Compound	Symmetry	Case	Method	Result
STe	#66	-	r2SCAN+rVV10	formation energy 0.1 eV per atom
Heusler Fe2SiTi	-	elements: metals	DFT (r2SCAN)	energy of the cheapest swap of two unlike atoms 2.06 eV